Computed values

Within MACE-MPA-0 (machine-learned potential), WMoSi4 [Cmmm] (remark: without LO-TO splitting) is found to have a top optical phonon of 394 cm⁻¹.
Within PBE+D3(BJ), Cl1 N1 Zn2 [R3m] (remark: without LO-TO splitting) is found to have a top optical phonon of 584 cm⁻¹.
Ge1 Si4 Sn1 [Imm2] was studied in PET-MAD-S 1.6 (machine-learned potential) (remark: without LO-TO splitting), where its top optical phonon equals 487 cm⁻¹.
Within PET-OMAD-S (machine-learned potential), Mo2 Ta1 W1 [Fm-3m] (remark: without LO-TO splitting) is found to have a top optical phonon of 232 cm⁻¹.
ordered LiTa0.5Nb0.5O3 [R-3] was studied in MACE-MPA-0 (machine-learned potential) (remark: without LO-TO splitting), where its top optical phonon equals 883 cm⁻¹.
ZrTiSi2 [Pmn21] was studied in PET-MAD-S 1.6 (machine-learned potential) (remark: without LO-TO splitting), where its top optical phonon equals 419 cm⁻¹.
Br6 Mg2 Sn1 [C2/m] was studied in PET-OMat-S+D3(BJ) (machine-learned potential) (remark: without LO-TO splitting), where its top optical phonon equals 286 cm⁻¹.
Within SevenNet-0+D3(BJ) (machine-learned potential), ordered BiSbSe0.5Te2.5 [C2/m] (remark: without LO-TO splitting) is found to have a top optical phonon of 162 cm⁻¹.